monoclinic CaPO3 (P2_1/c, #14) / DFT (r2SCAN) / Pugh's ratio B/G 1.64 / longitudinal sound velocity 4.90 km s⁻¹ / transverse sound velocity 2.84 km s⁻¹ / average sound velocity 3.15 km s⁻¹ / Θ_D 378 K / κ_L,min 0.95 W m⁻¹ K⁻¹